First-principles data

Within r2SCAN with HSE06 band edges, Re on Ga's site in ZnInGaO4 [R3m] (remark: spin-orbit coupling matters here, and is left out; less sure for a partly filled d or f shell; an unsure finite-size correction; the host's gap may be too narrow) is found to have a transition level (4+/3+) above Ev of 0.64 eV, a transition level (4+/3+) below Ec of 2.39 eV, a triple donor level (3+/2+) above Ev of 1.16 eV and a triple donor level (3+/2+) below Ec of 1.87 eV.

Within transition-state theory on optB88-vdW//r2SCAN+rVV10, H2 adsorbed on methylated amorphous SiO2 (a model of SiOCH), with 2.8 Si-CH3 and 1.4 OH per nm², carrying the product of Ru(chd)(CO)3 → Ru(chd)(CO)2* + CO (surface cell area 1.45 nm², p = 10 Pa) (remark: not checked against measurements; one patch of a glass that a learned potential made; the slab may have a lower form) is found to have a common logarithm of the fraction of sites occupied by the intact molecule at equilibrium at 250 °C, disregarding reactions of -6.7.